| Compound | System | Method | Remark | Activation energy for reaction out of the adsorbed state from the Arrhenius equation at 400 °C [eV] | log10 k_fwd (k_fwd in s⁻¹, adsorbed reactant) at 400 °C | log10 of the back-reaction rate constant in s⁻¹ at 400 °C | log10 of the reactive uptake coefficient at 400 °C |
|---|---|---|---|---|---|---|---|
| amorphous SiO2 surface with an OH density of 4.1 nm⁻² | reaction O-H* + MoO2Cl2 → O-MoO2Cl* + HCl at a full inhibitor layer of aniline (bound by aniline + OH* → C6H6N* + H2O; 3.4 per nm²), in-plane cell area 1.45 nm², pressure of the gas 10 Pa | transition-state theory on HSE06-D3(BJ)//r²SCAN+rVV10 | not checked against measurements; one patch of a glass that a learned potential made; the slab has a lower form; with estimated vibrations | 1.82 | -1.3 | 2.9 | -13.6 |